Calculated properties

Formula	Space group	System	Theory	Remark	Result
Ti₃Ru₄Ir₂Al₃	P3̄m1, trigonal	-	PBEsol	doubtful: the average over energy may be far from the value at the Fermi level itself, and can even change the other way	DOS within ~0.4 eV of E_F 0.500 states/eV per atom
Co₃Cu₈	C2/m, monoclinic	-	r²SCAN	-	DOS within ~0.4 eV of E_F 0.494 states/eV per atom; spin polarization P close to the Fermi level -44.44 %; maximum atom-resolved spin moment 1.856 μ_B
Mn₂Rh₅Cu	I4/mmm, tetragonal	at p = 8 GPa	PBEsol	not the ground state	DOS within ~0.4 eV of E_F 1.207 states/eV per atom; maximum atom-resolved spin moment 2.812 μ_B
K2ZrTaN6	P4/mmm	P4/mmm order with 67% unlike pairs	PBEsol	-	DOS within ~0.4 eV of E_F 1.015 states/eV per atom; relative energy E_rel (reference: Fm3̄m ordering) 9.084 meV/atom
Ta₃Nb₄Fe	P4/mmm, tetragonal	↑↓↑↓ spin stacking of (100) planes	PBEsol	-	DOS within ~0.4 eV of E_F 1.099 states/eV per atom; maximum atom-resolved spin moment 0.775 μ_B
TiNiPt2AlGa	Amm2	-	PBEsol	-	DOS within ~0.4 eV of E_F 0.691 states/eV per atom; relative energy vs. the Pmm2 ordering with 0% heteroatomic pairs 2.547 meV/atom
W6Ni7	R-3m	-	PBEsol	-	DOS within ~0.4 eV of E_F 1.067 states/eV per atom
MnCo2Al2Ga2	P4mm	-	TASK	-	DOS within ~0.4 eV of E_F 0.475 states/eV per atom; spin polarization P close to the Fermi level 9.85 %; maximum atom-resolved spin moment 3.379 μ_B